Simulation summary

* sodium lanthanum titanate in Amm2, No. 38, under biaxial strain of +2.4% in the (010) plane, other dimensions fixed: PBE me* 0.94 m0
* cadmium iodide, 2D form, in-plane strain: +1%, biaxial: PBE me* 0.50 m0
* BiPb2TaO6 in Amm2: PBE me* 0.61 m0
* MgCd2S3 in Pmn21: PBEsol me* 0.17 m0